First-principles data

Formula & Symmetry & Functional & Average Ta-site bond length (7 nearest neighbors) [Å] \\
\hline
GeSiTaTi & Pm & LDA & 2.638 \\